Calculated properties

- Ba2CdAsBi (space group Cmc21), (110) surface, 18.3 Å film: PBEsol electron affinity 2.29 eV
- Li3Tl2Br5(010) surface (space group C2/m), 4.2-Å-thick slab: HISS electron affinity 2.25 eV
- MgC2(100) surface (space group P4_2/mnm), 3.9-Å-thick slab: PBEsol electron affinity 3.36 eV
- SbBO3, 2D form: r²SCAN+D3(BJ) electron affinity 2.03 eV
- HfZr2S6, 2D form: LDA electron affinity 5.55 eV
- Ba2PdPH(010) surface (space group P2_1/m), 8.8-Å-thick slab: MS2 electron affinity 1.42 eV
- Pb4SnSSe4(010) surface (space group C2/m), 4.3-Å-thick slab: r2SCAN electron affinity 3.15 eV
- ordered Cs0.6Rb0.4I, (100) surface slab, parent-cubic {211} orientation, thickness of about 8 Å, with replacement of the outermost cesium by thallium: sX-LDA electron affinity 3.39 eV
- BaMnP2S8 (space group P-3), (10-10) surface, 10.0 Å film: HSE06 electron affinity 5.08 eV
- beta-Ag2CdI4(101) surface (space group I-42m), 5.7-Å-thick slab: TASK electron affinity 2.51 eV
- Mg2Cd3Te5 (space group R3m), (11-20) surface, 6.9 Å film: PBEsol+D3 electron affinity 3.49 eV
- CdZn2S2Se (space group R3m), (11-20) surface, 5.9 Å film: MVS electron affinity 3.26 eV
- Lu2CAt2 (space group P-3m1), 2D form, 3L: HSE06+D3 electron affinity 3.98 eV
- Pb3Se2Te(11-20) surface (space group P-3m1), 4.4-Å-thick slab: PBEsol electron affinity 3.42 eV
- RbBaBr3(100) surface (space group Pmmn), 9.8-Å-thick slab: HSE12s electron affinity 1.91 eV
- FrSeO2F(010) surface (space group P2_1/m), 9.9-Å-thick slab: HSE06 electron affinity 2.28 eV